Relaxed structures from a DFT study of interstitial Li at the P core of the 90° Shockley partial in GaP (F-43m)

They can include metastable forms and reference structures, such as a clean host or a free molecule. Learned potentials proposed many of the starting structures, and made any amorphous part.

The defect in the dipole's cell (Ga288LiP288, charge -1), relaxed in r2SCAN:
577
Lattice="18.8726 -18.9398 0.0166 21.1277 18.9398 -0.0294 0 0 15.4207" pbc="T T T"
Ga 19.503 -9.072 0.003
P 19.549 -6.707 0.006
P 26.158 -6.711 0.003
Ga 28.376 -5.958 0.018
Ga 8.266 -5.871 0.005
Ga 21.779 -5.911 0.007
P 28.433 -3.596 0.015
P 8.183 -3.511 0.005
P 21.91 -3.547 0.01
Ga 17.505 -2.759 0.007
Ga 24.146 -2.75 0.009
P 17.838 -0.41 0.011
Ga 7.599 0.398 0.04
Ga 20.073 0.399 0.009
P 20.321 2.756 0.001
Ga 29.378 3.511 0.017
Ga 15.992 3.607 0
Ga 22.558 3.561 0
P 16.064 5.948 -0.001
P 22.67 5.923 -0.004
P 29.405 5.894 -0.007
Ga 18.268 6.719 -0.009
Ga 24.907 6.712 -0.005
P 11.66 9.065 -0.01
P 18.294 9.069 -0.016
P 24.949 9.078 -0.012
Ga 13.881 9.798 0.001
Ga 20.503 9.866 -0.018
Ga 27.182 9.878 -0.009
P 13.869 12.135 0.018
P 27.165 12.244 -0.02
Ga 30.659 -2.93 0.138
P 3.32 -0.395 0.052
Ga 13.381 0.589 0.235
P 31.237 -0.637 0.527
Ga 11.159 0.589 1.293
P 33.254 -0.633 1.501
P 11.775 -3.428 1.784
P 10.541 2.834 1.822
P 16.29 -16.216 1.918
Ga 18.507 -15.388 1.933
P 18.406 -13.028 1.93
P 25.032 -12.972 1.91
Ga 13.886 -12.268 1.922
Ga 20.627 -12.228 1.931
P 13.9 -9.878 1.926
P 20.607 -9.866 1.929
P 27.213 -9.843 1.916
Ga 16.146 -9.08 1.932
Ga 22.824 -9.06 1.931
Ga 29.43 -9.111 1.933
Ga 9.431 -9.023 1.939
P 29.43 -6.772 1.945
P 16.198 -6.704 1.939
P 22.868 -6.702 1.933
P 9.45 -6.627 1.929
Ga 18.447 -5.918 1.937
Ga 25.088 -5.913 1.933
Ga 11.711 -5.816 1.867
P 18.585 -3.552 1.944
P 25.202 -3.551 1.94
P 4.834 -3.524 1.935
Ga 33.79 -2.939 1.879
Ga 14.126 -2.7 1.902
Ga 20.838 -2.748 1.94
P 21.171 -0.395 1.931
P 27.705 -0.422 1.918
Ga 23.453 0.404 1.909
Ga 37.785 0.357 1.931
P 4.063 2.767 1.913
P 17.03 2.757 1.925
P 23.679 2.763 1.916
Ga 25.948 3.533 1.914
Ga 32.748 3.458 1.866
Ga 6.232 3.619 1.885
Ga 19.242 3.556 1.928
Ga 12.704 3.674 1.896
P 19.35 5.916 1.921
P 26.035 5.908 1.914
P 32.759 5.854 1.894
P 12.754 6.001 1.92
Ga 14.971 6.715 1.926
Ga 21.568 6.717 1.921
Ga 28.285 6.699 1.931
Ga 8.359 6.756 1.873
P 14.983 9.055 1.933
P 21.609 9.079 1.913
P 28.322 9.085 1.917
Ga 17.188 9.836 1.912
Ga 23.833 9.878 1.913
P 17.162 12.183 1.898
P 23.814 12.241 1.904
Ga 19.358 12.993 1.896
Ga 26.042 13.052 1.91
P 19.266 15.342 1.876
Ga 21.448 16.161 1.881
P 21.148 18.52 1.874
Ga 31.652 -6.096 1.986
P 31.648 -3.779 2.048
Ga 27.425 -2.783 1.955
Ga 7.064 -2.678 1.97
P 14.632 -0.384 1.976
Ga 4.461 0.411 1.967
Ga 16.827 0.393 1.954
P 30.415 2.708 1.979
P 6.746 -0.322 2.09
Ga 29.881 0.393 2.131
P 11.313 -0.348 3.518
Ga 33.069 0.301 3.711
P 19.637 -16.19 3.849
Ga 26.133 -9.059 3.849
Ga 12.781 -9.035 3.845
P 12.812 -6.64 3.827
P 34.908 -3.64 3.814
Ga 10.758 -2.642 3.763
P 36.698 -0.482 3.783
Ga 1.096 0.388 3.818
P 33.811 2.638 3.811
P 13.732 2.765 3.81
P 20.333 2.759 3.85
P 7.273 2.894 3.832
Ga 15.94 3.542 3.846
Ga 36.217 3.459 3.789
Ga 22.572 3.561 3.846
Ga 9.469 3.666 3.765
P 22.682 5.927 3.843
P 9.458 6.005 3.791
Ga 18.249 6.692 3.847
Ga 24.92 6.723 3.842
Ga 31.646 6.676 3.842
Ga 11.664 6.754 3.844
P 18.282 9.048 3.841
P 11.663 9.089 3.849
P 24.968 9.096 3.837
Ga 20.492 9.853 3.841
Ga 27.207 9.912 3.842
P 20.463 12.21 3.831
P 27.218 12.298 3.833
Ga 16.065 12.957 3.825
Ga 22.674 13.007 3.829
P 22.57 15.363 3.816
Ga 18.204 16.163 3.813
Ga 21.843 -15.375 3.86
P 14.998 -13.098 3.853
P 21.739 -13.015 3.855
Ga 17.253 -12.278 3.854
Ga 23.946 -12.208 3.851
P 10.546 -9.866 3.862
P 17.254 -9.9 3.855
P 23.921 -9.849 3.854
Ga 19.491 -9.093 3.856
P 19.55 -6.724 3.858
P 26.163 -6.705 3.86
Ga 15.079 -5.88 3.861
Ga 21.78 -5.913 3.86
Ga 28.38 -5.946 3.873
Ga 8.337 -5.767 3.862
P 21.922 -3.55 3.863
P 28.457 -3.589 3.887
P 15.181 -3.509 3.871
P 8.362 -3.355 3.865
Ga 3.646 -2.764 3.853
Ga 17.473 -2.745 3.864
Ga 24.157 -2.745 3.873
P 3.323 -0.405 3.85
P 17.82 -0.396 3.913
P 24.479 -0.391 3.875
Ga 13.522 0.386 3.885
Ga 20.073 0.4 3.868
Ga 26.737 0.407 3.907
P 27.03 2.758 3.875
Ga 29.318 3.516 3.926
P 16.037 5.903 3.852
P 29.389 5.894 3.88
Ga 13.887 9.806 3.869
P 13.881 12.137 3.895
Ga 30.668 -2.838 3.96
P 30.856 -0.467 4.043
Ga 7.733 0.589 4.09
Li 35.305 0.98 5.038
Ga 9.948 0.584 5.158
Ga 37.866 0.277 5.674
P 10.513 2.832 5.675
Ga 12.715 3.581 5.744
Ga 8.365 6.749 5.732
P 16.253 -16.254 5.765
Ga 18.498 -15.414 5.768
P 18.393 -13.047 5.781
P 25.033 -12.971 5.79
Ga 13.881 -12.27 5.783
Ga 20.62 -12.24 5.781
P 13.898 -9.882 5.767
P 20.602 -9.873 5.783
P 27.221 -9.844 5.771
Ga 16.144 -9.087 5.777
Ga 22.821 -9.062 5.778
Ga 29.434 -9.092 5.789
Ga 9.428 -9.027 5.788
P 29.442 -6.752 5.798
P 16.199 -6.716 5.774
P 22.869 -6.7 5.786
P 9.447 -6.632 5.787
Ga 31.65 -6.013 5.828
Ga 18.445 -5.926 5.78
Ga 25.092 -5.906 5.788
Ga 11.705 -5.82 5.772
P 4.811 -3.551 5.774
P 18.581 -3.564 5.779
P 25.217 -3.544 5.801
P 11.761 -3.429 5.771
Ga 33.863 -2.861 5.755
Ga 20.828 -2.758 5.781
Ga 27.443 -2.751 5.82
Ga 7.027 -2.694 5.774
Ga 14.083 -2.681 5.819
P 33.507 -0.588 5.815
P 6.49 -0.379 5.847
P 21.138 -0.403 5.786
Ga 4.304 0.402 5.812
Ga 16.674 0.399 5.833
Ga 23.365 0.418 5.775
P 4.057 2.77 5.775
P 17.011 2.752 5.779
P 23.651 2.773 5.784
Ga 19.237 3.543 5.774
Ga 32.753 3.452 5.797
Ga 6.235 3.62 5.78
Ga 25.908 3.571 5.794
P 12.744 5.937 5.757
P 19.347 5.907 5.774
P 26.018 5.935 5.782
P 32.762 5.85 5.777
Ga 14.956 6.694 5.78
Ga 21.569 6.706 5.772
Ga 28.27 6.714 5.801
P 14.978 9.04 5.794
P 21.607 9.068 5.767
P 28.315 9.095 5.778
Ga 17.185 9.829 5.768
Ga 23.831 9.864 5.766
P 17.162 12.178 5.758
P 23.807 12.226 5.757
Ga 19.358 12.992 5.765
Ga 26.031 13.031 5.756
P 19.267 15.344 5.758
Ga 21.46 16.149 5.755
P 21.234 18.516 5.757
P 31.683 -3.682 5.879
P 27.825 -0.406 5.865
P 14.38 -0.328 5.94
P 30.444 2.711 5.893
Ga 30.164 0.36 6.111
P 9.799 -0.37 7.364
Ga 10.407 -2.664 7.609
Ga 34.562 0.345 7.62
Ga 9.485 3.636 7.619
P 19.623 -16.185 7.708
Ga 21.83 -15.377 7.711
P 15.047 -13.032 7.705
P 21.736 -13.014 7.709
Ga 17.281 -12.236 7.71
Ga 23.934 -12.184 7.704
P 10.54 -9.86 7.719
P 17.265 -9.869 7.708
P 23.916 -9.834 7.707
Ga 12.787 -9.064 7.698
Ga 19.497 -9.077 7.71
Ga 26.133 -9.061 7.698
P 12.837 -6.683 7.678
P 19.542 -6.713 7.712
P 26.163 -6.708 7.712
Ga 28.382 -5.956 7.725
Ga 8.265 -5.871 7.716
Ga 15.097 -5.91 7.704
Ga 21.771 -5.914 7.711
P 34.878 -3.676 7.699
P 21.894 -3.553 7.714
P 28.463 -3.6 7.741
P 8.181 -3.511 7.715
P 15.227 -3.548 7.702
Ga 3.674 -2.754 7.718
Ga 17.496 -2.763 7.709
Ga 24.122 -2.747 7.71
P 17.824 -0.413 7.71
P 24.397 -0.39 7.712
P 36.799 -0.429 7.67
Ga 1.105 0.397 7.747
Ga 20.053 0.4 7.7
Ga 26.629 0.414 7.685
P 34.036 2.691 7.677
P 7.325 2.782 7.686
P 20.317 2.756 7.708
P 27 2.76 7.729
P 13.803 2.888 7.698
Ga 36.268 3.543 7.675
Ga 15.995 3.604 7.707
Ga 22.554 3.563 7.712
P 16.066 5.946 7.708
P 22.668 5.924 7.707
P 29.379 5.893 7.741
P 9.454 5.978 7.654
Ga 11.666 6.723 7.68
Ga 18.271 6.719 7.702
Ga 24.904 6.716 7.714
Ga 31.635 6.684 7.701
P 11.664 9.062 7.687
P 18.295 9.07 7.7
P 24.947 9.08 7.702
Ga 13.875 9.82 7.717
Ga 20.505 9.861 7.698
Ga 27.182 9.875 7.708
P 13.859 12.164 7.744
P 20.476 12.216 7.693
P 27.165 12.243 7.693
Ga 16.065 12.928 7.694
Ga 22.688 13.014 7.69
P 22.593 15.371 7.687
Ga 18.155 16.141 7.686
P 3.34 -0.398 7.783
Ga 7.597 0.397 7.751
Ga 29.294 3.512 7.799
Ga 30.684 -2.892 7.851
Ga 13.384 0.588 7.941
P 31.149 -0.587 8.262
Ga 11.161 0.588 9.001
P 33.253 -0.574 9.304
P 11.775 -3.429 9.492
P 10.542 2.833 9.53
P 16.307 -16.179 9.623
Ga 18.524 -15.374 9.636
P 18.414 -13.016 9.635
P 25.031 -12.975 9.617
Ga 13.89 -12.266 9.636
Ga 20.633 -12.225 9.637
P 13.898 -9.877 9.631
P 20.605 -9.865 9.636
P 27.214 -9.852 9.621
Ga 16.144 -9.078 9.639
Ga 22.821 -9.066 9.637
Ga 29.437 -9.134 9.631
P 29.436 -6.802 9.639
P 16.192 -6.705 9.645
P 22.855 -6.709 9.638
P 9.45 -6.626 9.639
Ga 18.44 -5.921 9.642
Ga 25.074 -5.93 9.636
Ga 11.711 -5.817 9.575
P 25.166 -3.57 9.635
Ga 33.744 -2.892 9.588
Ga 20.813 -2.753 9.642
Ga 27.38 -2.805 9.643
Ga 14.126 -2.701 9.611
P 27.624 -0.444 9.606
Ga 23.323 0.418 9.633
Ga 37.798 0.404 9.601
P 4.061 2.766 9.623
P 17.029 2.753 9.635
P 23.648 2.77 9.647
Ga 32.793 3.419 9.609
Ga 6.231 3.617 9.592
Ga 19.24 3.552 9.639
Ga 12.706 3.673 9.604
P 32.766 5.83 9.609
P 19.35 5.913 9.632
P 26.021 5.925 9.647
P 12.754 6.001 9.628
Ga 8.359 6.749 9.578
Ga 14.972 6.715 9.633
Ga 21.567 6.715 9.635
P 14.983 9.056 9.64
P 21.61 9.076 9.628
P 28.32 9.085 9.64
Ga 17.19 9.834 9.632
Ga 23.833 9.878 9.629
P 17.163 12.182 9.628
P 23.818 12.241 9.622
Ga 19.357 12.994 9.618
Ga 26.044 13.053 9.624
P 19.262 15.351 9.61
Ga 21.448 16.162 9.608
P 21.144 18.524 9.619
Ga 9.429 -9.022 9.651
Ga 31.635 -6.049 9.714
P 18.566 -3.556 9.65
P 4.839 -3.524 9.652
Ga 7.069 -2.677 9.683
P 14.631 -0.385 9.685
P 21.086 -0.396 9.65
Ga 4.471 0.413 9.692
Ga 16.827 0.39 9.663
P 30.441 2.643 9.723
Ga 25.916 3.557 9.665
Ga 28.277 6.699 9.672
P 31.592 -3.713 9.816
P 6.753 -0.321 9.807
Ga 29.822 0.324 9.98
P 11.316 -0.348 11.228
P 36.618 -0.414 11.449
Ga 34.311 0.383 11.358
P 12.812 -6.636 11.536
P 34.844 -3.608 11.536
Ga 10.762 -2.641 11.473
Ga 26.584 0.384 11.506
P 34.032 2.734 11.508
P 13.731 2.766 11.522
P 7.272 2.894 11.543
Ga 36.282 3.545 11.513
Ga 9.469 3.664 11.475
P 9.457 6.003 11.501
Ga 31.657 6.676 11.545
P 20.466 12.212 11.545
P 27.221 12.304 11.546
Ga 16.052 12.97 11.544
Ga 22.676 13.012 11.544
P 22.572 15.37 11.535
Ga 18.134 16.17 11.512
P 19.638 -16.176 11.564
Ga 21.844 -15.376 11.57
P 15.054 -13.029 11.557
P 21.734 -13.019 11.565
Ga 17.288 -12.234 11.562
Ga 23.939 -12.225 11.56
P 10.549 -9.865 11.569
P 17.27 -9.869 11.563
P 23.902 -9.873 11.563
Ga 19.501 -9.078 11.564
Ga 26.112 -9.106 11.554
Ga 12.785 -9.03 11.553
P 26.116 -6.767 11.563
P 19.546 -6.716 11.566
Ga 28.337 -6.083 11.563
Ga 15.08 -5.879 11.571
Ga 21.772 -5.916 11.565
Ga 8.34 -5.764 11.572
P 28.325 -3.764 11.555
P 21.892 -3.556 11.567
P 15.178 -3.508 11.583
P 8.367 -3.353 11.577
Ga 3.648 -2.759 11.567
Ga 24.117 -2.761 11.562
Ga 17.47 -2.746 11.579
P 3.315 -0.4 11.57
P 17.802 -0.396 11.636
P 24.37 -0.403 11.562
Ga 1.088 0.404 11.553
Ga 13.526 0.386 11.597
Ga 20.044 0.402 11.603
P 27.044 2.723 11.588
P 20.32 2.758 11.57
Ga 15.94 3.538 11.557
Ga 22.553 3.567 11.57
P 16.037 5.898 11.559
P 22.675 5.931 11.563
P 29.405 5.86 11.604
Ga 11.664 6.749 11.554
Ga 18.249 6.686 11.559
Ga 24.91 6.735 11.565
P 18.285 9.042 11.554
P 11.661 9.083 11.56
P 24.966 9.104 11.555
Ga 13.885 9.801 11.574
Ga 20.493 9.852 11.554
Ga 27.206 9.92 11.557
P 13.875 12.135 11.598
Ga 30.45 -2.924 11.746
Ga 29.378 3.461 11.654
Ga 7.74 0.591 11.803
P 29.869 -0.617 12.268
Ga 9.953 0.585 12.87
P 27.827 -0.594 13.249
P 33.464 -0.453 13.336
Ga 37.726 0.392 13.411
P 10.513 2.834 13.387
Ga 8.363 6.741 13.445
P 19.247 15.37 13.444
P 21.125 18.539 13.436
P 16.285 -16.183 13.477
Ga 18.512 -15.386 13.489
P 18.407 -13.023 13.493
P 25.029 -12.974 13.502
Ga 13.933 -12.219 13.486
Ga 20.628 -12.232 13.494
P 20.6 -9.87 13.494
P 27.215 -9.854 13.484
P 13.919 -9.845 13.479
Ga 16.162 -9.064 13.49
Ga 22.815 -9.074 13.489
Ga 29.432 -9.111 13.506
Ga 9.431 -9.023 13.494
P 29.431 -6.775 13.513
P 16.208 -6.699 13.488
P 22.847 -6.718 13.495
P 9.45 -6.629 13.497
Ga 31.645 -6.052 13.535
Ga 25.065 -5.953 13.493
Ga 18.453 -5.917 13.495
Ga 11.709 -5.819 13.483
P 18.585 -3.557 13.495
P 25.14 -3.599 13.497
P 4.815 -3.548 13.484
P 11.764 -3.428 13.484
Ga 27.352 -2.902 13.47
Ga 20.832 -2.755 13.5
Ga 33.746 -2.824 13.454
Ga 7.031 -2.692 13.485
Ga 14.085 -2.68 13.534
P 21.141 -0.402 13.511
Ga 4.31 0.405 13.522
Ga 23.368 0.419 13.502
P 4.055 2.771 13.487
P 17.006 2.752 13.495
P 23.656 2.772 13.495
Ga 19.23 3.542 13.493
Ga 32.9 3.541 13.475
Ga 6.234 3.618 13.493
Ga 12.714 3.583 13.457
Ga 25.918 3.561 13.482
P 12.742 5.939 13.471
P 19.344 5.905 13.488
P 26.023 5.928 13.488
P 32.826 5.912 13.469
Ga 14.957 6.688 13.487
Ga 21.563 6.708 13.487
Ga 28.275 6.716 13.498
P 14.98 9.032 13.495
P 21.607 9.069 13.479
P 28.319 9.096 13.483
Ga 17.184 9.828 13.475
Ga 23.83 9.869 13.48
P 17.161 12.181 13.46
P 23.809 12.23 13.469
Ga 19.352 13.007 13.464
Ga 26.033 13.036 13.467
Ga 21.44 16.176 13.454
P 31.62 -3.714 13.583
P 6.495 -0.377 13.557
Ga 16.67 0.399 13.558
P 30.665 2.702 13.583
P 14.377 -0.327 13.657
Ga 31.306 0.398 13.798
P 9.8 -0.37 15.075
Ga 34.545 0.39 15.244
Ga 10.408 -2.664 15.321
Ga 26.836 0.401 15.336
Ga 9.485 3.636 15.332
P 19.623 -16.181 15.422
Ga 21.829 -15.377 15.427
P 15.058 -13.021 15.419
P 21.735 -13.014 15.424
Ga 17.291 -12.228 15.423
Ga 23.933 -12.185 15.418
P 17.271 -9.861 15.423
P 10.549 -9.848 15.424
P 23.914 -9.835 15.42
Ga 12.796 -9.053 15.411
Ga 26.131 -9.063 15.411
P 12.843 -6.675 15.393
Ga 15.103 -5.904 15.419
P 34.862 -3.652 15.357
P 15.233 -3.543 15.418
Ga 3.669 -2.749 15.419
P 24.54 -0.4 15.362
P 36.748 -0.423 15.379
Ga 1.074 0.397 15.417
P 34.053 2.725 15.397
P 7.324 2.782 15.399
P 27.08 2.751 15.378
P 13.801 2.888 15.411
Ga 36.288 3.553 15.393
P 9.452 5.978 15.369
Ga 11.663 6.724 15.397
Ga 31.654 6.702 15.391
P 20.473 12.222 15.39
Ga 16.06 12.939 15.385
Ga 22.684 13.022 15.393
P 22.586 15.38 15.378
Ga 18.145 16.148 15.378
